First-principles data

Within r2SCAN+U, the (001) facet of Y3MoO7 (yttrium molybdenum oxide) (space group C2221) (Y2O3-terminated, with 2 O beneath, from the bulk band edges) is found to have an electron affinity of 2.5 eV. Within HSE06, the (001) facet of Cu2Ga2SeS3 (space group C2) (Cu-terminated, with Se beneath, from the bulk band edges) is found to have an electron affinity of 3.8 eV. Within r2SCAN, the (010) facet of BiZrO4 (bismuth zirconium oxide) (space group P-1) (terminated by 2 O, with Bi beneath, from the bulk band edges) is found to have an electron affinity of 4.3 eV. The (010) facet of NaUP3O11 (space group P21/c) (NaO-terminated, with 2 O beneath, from the bulk band edges) was studied in r2SCAN, where its electron affinity equals 4.6 eV.